DFT results

TaNb4Ge3 [I4/mcm] was studied in DFT-r2SCAN, where its density of states within about 0.4 eV of the Fermi level equals 0.503 states/eV per atom.
Within DFT-HSE06, Fe replacing vanadium (Fe_{V}) in CaV2O5 [Pmmn] (1 of 8 replaced) (remark: not the ground state; doubtful) is found to have a calculated widest gap near the Fermi level of 1.742 eV.
Within SOGGA, a neutral missing Zn atom (VZn) in LaZnSi [I-4m2] (30-atom supercell, referenced to the pure elements) (remark: doubtful: it includes the strain energy of another functional's geometry) is found to have a formation energy of 1.61 eV.
A-lanthanum(III) oxide was studied in PBEsol+D3, where its formation energy equals -3.61 eV per atom. Experiment gives it a formation enthalpy of -1800 kJ/mol (298 K).
Within DFT-r2SCAN, In replacing Cd (InCd) in Ba2CdSe3 [Pnma] (1 of 8 replaced) is found to have a calculated widest gap near the Fermi level of 1.580 eV and a calculated gap between filled and empty levels of 0.000 eV.
SrReF6 [Fm-3m] was studied in DFT-HSE06, where its volume equals 20.8 Å³ per atom.
Within rVV10, an atomically thin sheet of SbSeCl [R-3m] (2-layer-thick film) is found to have a hole mass (harmonic mean over directions) of 1.048 m_e.
Zn substituting for Ga in AuGa [Pnma] (1 in 16) was studied in GAM, where its density of states within about 0.4 eV of the Fermi level equals 0.264 states/eV per atom.
Within DFT-PBEsol, B replacing C (BC) (next to 3 Nb and 3 Zr) in ZrNb3Al2C2 [P3m1] (1 of 8 replaced) is found to have a density of states within about 0.4 eV of the Fermi level of 0.359 states/eV per atom.
The (11-20) surface of Ti3Ru4Zn [R-3m] (6.4 Å film) was studied in DFT-PBEsol, where its work function equals 4.72 eV.
MgLaNi2P2 [P-3m1] was studied in DFT-HSE06, where its density of states within about 0.2 eV of the Fermi level equals 0.369 states/eV per atom.
In5N2As2Sb (11-20) [R3m] (t_film = 8.0 Å) was studied in DFT-r2SCAN, where its calculated band gap equals 0.27 eV.